First-principles data

PBEsol on rescaled r2SCAN geometries gives a free-standing (0001) nanofilm (thickness 0.98 nm) of trigonal ditantalum nitride (Ta₂N) (space group P-3m1) (6 atomic layers thick, terminated on each side by Ta 1.26 Å above the next N plane before relaxation, current in the [1-100] direction at 300 K) (remark: not checked against measurements) a width-normalised ballistic conductance for a chemical potential shift of -0.2 eV of 11.3 G₀/nm, a width-normalised ballistic conductance for a chemical potential shift of -0.1 eV of 10.3 G₀/nm, a width-normalised ballistic conductance for a chemical potential shift of +0.1 eV of 8.20 G₀/nm and a width-normalised ballistic conductance for a chemical potential shift of +0.2 eV of 8.28 G₀/nm.

PBEsol + non-self-consistent spin-orbit coupling on rescaled r2SCAN geometries predicts that a free-standing (112) nanofilm (thickness 0.41 nm) of tetragonal diplatinum silicide (Pt₂Si) (space group I4/mmm) (2-layer slab at 300 K, current in the [1-10] direction) (remark: not checked against measurements) has a width-normalised ballistic conductance for a chemical potential shift of -0.2 eV of 2.74 G₀/nm, a width-normalised ballistic conductance for a chemical potential shift of -0.1 eV of 2.75 G₀/nm, a width-normalised ballistic conductance for a chemical potential shift of +0.1 eV of 2.96 G₀/nm and a width-normalised ballistic conductance for a chemical potential shift of +0.2 eV of 2.95 G₀/nm.